Calculated properties

According to r2SCAN+rVV10//rev-vdW-DF2, the reaction Ni(tmeda)Cl2* → NiCl2* + tmeda* on Ni/Si-terminated NiSi(111) precovered with 5.2 Cl per nm² (1.54 nm² cell, tmeda: tetramethylethylenediamine) (remark: the same calculation in rev-vdW-DF2 missed its lab check on clean surfaces' barriers; the layer rearranges into a higher form than its reference, and a lower one may exist; the search may have missed a lower arrangement of the layer; the path may rise further; any barrier to entering the layer is left out; only an estimate, as no saddle converged; may be bound too weakly, as this method favours another spin; the top lies below the separated reactants or products) has a saddle-point energy with respect to the gaseous reactant of -0.95 eV.
At the rev-vdW-DF2 level, the reaction SiH3Cl* → SiH3* + Cl* on Si-terminated tetragonal WSi2(112) precovered with 9.6 CO per nm² (surface cell area 1.24 nm²) (remark: this method missed its lab check on clean surfaces' barriers; the layer has a lower arrangement that the search missed; the surface itself rearranges; counts from the reactant's rearranged layer; the top may be too high, as its layer is in a higher form than the reactant's; the search may have missed a lower arrangement of the layer; may include a further rebuilding of the surface; the layer is metastable) shows a saddle-point energy with respect to the gaseous reactant of 1.05 eV.
At the optB88-vdW//rev-vdW-DF2 level, the reaction HCHO* → HCO* + H* on Ru(0001) precovered with 11.8 O per nm² (1.02 nm² cell) (remark: the same calculation in rev-vdW-DF2 missed its lab check on clean surfaces' barriers; the barrier may be too high, as the path starts above the reactants' lowest state; any barrier to entering the layer is left out) shows a saddle-point energy with respect to the gaseous reactant of 0.25 eV.
According to rev-vdW-DF2, the reaction SiH3N(CH3)2* → N(CH3)2* + SiH3* on Co/Si-terminated CoSi(100) precovered with 3.4 N(CH3)2 per nm² (surface cell area 1.17 nm²) (remark: this method missed its lab check on clean surfaces' barriers; the barrier may be too high, as the path starts above the reactants' lowest state) has a saddle-point energy with respect to the gaseous reactant of 0.29 eV and a change in apparent activation energy relative to the clean surface, both measured from the gas phase of 1.32 eV.
According to optB88-vdW//rev-vdW-DF2, the reaction H2O* → OH* + H* on Rh(211) precovered with 1.7 acac per nm² (1.78 nm² cell, acac: acetylacetonate) (remark: the same calculation in rev-vdW-DF2 missed its lab check on clean surfaces' barriers; any barrier to entering the layer is left out) has a saddle-point energy with respect to the gaseous reactant of 0.01 eV.
At the rev-vdW-DF2 level, the reaction CH4* → CH3* + H* on Si-terminated C54-TiSi2(111) precovered with 10.3 CH3 per nm² (surface cell area 1.36 nm²) (remark: this method missed its lab check on clean surfaces' barriers; the layer has a lower arrangement that the search missed; the barrier may be too high, as the path starts above the reactants' lowest state; the surface itself rearranges; counts from the reactant's rearranged layer; the top may be too high, as its layer is in a higher form than the reactant's; may include a further rebuilding of the surface) shows a saddle-point energy with respect to the gaseous reactant of 3.07 eV and a change in apparent activation energy relative to the clean surface, both measured from the gas phase of 1.82 eV.
According to rev-vdW-DF2, SiH2Cl2(ads) → SiH2Cl(ads) + Cl(ads) on Mo3Si(110) (Si termination, F precoverage 14.8 nm⁻²) (surface cell area 1.35 nm²) (remark: this method missed its lab check on clean surfaces' barriers; the layer has a lower arrangement that the search missed; the surface itself rearranges; counts from the reactant's rearranged layer; the top may be too high, as its layer is in a higher form than the reactant's; may include a further rebuilding of the surface) has a saddle-point energy with respect to the gaseous reactant of 2.02 eV.
According to RPBE//rev-vdW-DF2, the reaction RuF5* → RuF4* + F* on Al-terminated RuAl(100) precovered with 14.9 H per nm² (1.07 nm² cell) (remark: the layer rearranges into a higher form than its reference, and a lower one may exist; any barrier to entering the layer is left out) has a saddle-point energy with respect to the gaseous reactant of -7.24 eV.
At the r2SCAN+rVV10//rev-vdW-DF2 level, the cleavage of adsorbed CH3CH(CH3)OH to adsorbed CH3CH(CH3)O plus adsorbed H on Mo(110) precovered to 1.1 PhMe per nm² (surface cell area 1.75 nm²) (remark: the same calculation in rev-vdW-DF2 missed its lab check on clean surfaces' barriers; any barrier to entering the layer is left out) shows a saddle-point energy with respect to the gaseous reactant of -0.81 eV.
According to rev-vdW-DF2, the reaction Ni(CH2CHCH2)2* → Ni(CH2CHCH2)* + CH2CHCH2* on Ni-terminated δ-Ni2Si(100) (axes b < a < c) precovered with 2.9 N(CH3)2 per nm² (surface cell area 1.05 nm²) (remark: this method missed its lab check on clean surfaces' barriers; the layer rearranges into a higher form than its reference, and a lower one may exist; DFT didn't follow the whole path) has a saddle-point energy with respect to the gaseous reactant of -1.16 eV.
At the RPBE//rev-vdW-DF2 level, the reaction SiH3Cl* → SiH3* + Cl* on Si-terminated NiSi2(111) precovered with 5.2 CH2CHCH2 per nm² (1.15 nm² cell) (remark: the layer has a lower arrangement that the search missed; the surface itself rearranges; the layer rearranges into a higher form than its reference, and a lower one may exist; the search may have missed a lower arrangement of the layer; only an estimate, as no saddle converged) shows a saddle-point energy with respect to the gaseous reactant of 3.24 eV and a change in apparent activation energy relative to the clean surface, both measured from the gas phase of 2.34 eV.
At the optB88-vdW//rev-vdW-DF2 level, H elimination from adsorbed H2O to adsorbed OH on Si-terminated PtSi(011) (lattice axes b < a < c) carrying 7.6 O/nm² (surface cell area 1.58 nm²) (remark: the same calculation in rev-vdW-DF2 missed its lab check on clean surfaces' barriers; the layer has a lower arrangement that the search missed; the surface itself rearranges; counts from the reactant's rearranged layer; may include a further rebuilding of the surface; any barrier to entering the layer is left out) shows a saddle-point energy with respect to the gaseous reactant of -0.34 eV.